Simulation summary

- Si(111) covered by 1 ML F (one per top Si atom), etch step (*Si)2SiF2 + HF(g) → (*Si)SiF3 + *SiH (HF breaking the Si-Si back bond; once the site has reacted with 1 F2), 1.15 nm² cell: HSE06-D3(BJ)//r2SCAN+rVV10 with a ωB97M-V cluster correction (remark: not checked against measurements; an adsorbed atom starts beneath the surface) pre-reaction adsorption energy, negative for a bound state -0.16 eV
- amorphous Al2O3 with 7.2 OH per nm², reaction O-[C3H9Si]* + Hf(NMe2)4 → O-Hf(NMe2)3* + [C3H9Si]NMe2 (Hf(NMe2)4 = tetrakis(dimethylamido)hafnium) at a full inhibitor layer of (dimethylamino)trimethylsilane (bound by SiMe3(NMe2) + H* → SiC3H9* + C2H7N; 2.7 per nm²), less one molecule per cell,, 1.11 nm² cell, gas at 10 Pa: transition-state theory on HSE06-D3(BJ)//r2SCAN+rVV10 (remark: not checked against measurements; one patch of a glass that a learned potential made; the slab has a lower form; with estimated vibrations) log10 of the net rate per site in s⁻¹ at 150 °C, ignoring competing reactions -9.7, log10 of the net rate per site in s⁻¹ at 250 °C, ignoring competing reactions -9.1, log10 of the net rate per site in s⁻¹ at 350 °C, ignoring competing reactions -8.7
- BHN(C(CH3)(NCH3))(CH3)(ad) on the iridium (111) crystal face: rev-vdW-DF2 (remark: this method missed its lab check; some starts fell apart, so it may be short-lived) formation energy (gas-phase reference states: BH3, NH3, CH4, H2) 0.47 eV
- aqueous conversion of [CeBr(H2O)8]²⁺ (tricapped trigonal prismatic, doublet) to [CeBr(H2O)7]²⁺ (dodecahedral, doublet), balanced by liquid water: ωB97M-V/SMD//B3LYP-D4 with no outer waters (remark: not checked against measurements) standard ΔG at 25 °C 4.1 kJ/mol
- oxygen atom at a regular site near the amorphous Al2O3/amorphous InGa3Zn2O8 interface, 1.2 Å into the amorphous Al2O3 from interface 2, total charge +1, reaction: O-H → H on another O, sought towards the channel's middle: HISS + transition-state theory with a kT/h prefactor (remark: one path at one site in one model; not checked against measurements) lg(kf/s⁻¹), ZPE-corrected, at 125 °C 2.8, lg(kf/s⁻¹), ZPE-corrected, at 400 °C 7.2
- the gas-phase dissociative electron attachment e⁻ + CF3NO → CF3 + NO⁻, parent molecule: trifluoronitrosomethane: B2GP-PLYP-D3(BJ)//ωB97X-D3(BJ) (remark: not checked against measurements) thermochemical threshold at 0 K 1.45 eV
- surface obtained from bare rutile SnO2(110) by removing 0.8 O per nm² and incorporating 2 Cl for every O lost, reaction O(surface) + Cl2(g) → 2 Cl(surface) + 1/2 O2(g), 1.29 nm² cell: HSE06//r2SCAN+rVV10 (remark: not checked against measurements; sensitive to the slab's thickness) coverage-averaged reaction energy, 0 → this coverage -1.36 eV
- Al(N(CH3)2)2F(ads) on aluminum/cobalt-terminated CoAl(110): RPBE//rev-vdW-DF2 (remark: the same calculation in rev-vdW-DF2 missed its lab check) adsorption energy E_ads (negative = bound) -1.06 eV, ΔE_form, energy zero set by solid Al and CH4, NH3, HF and H2 gases 1.92 eV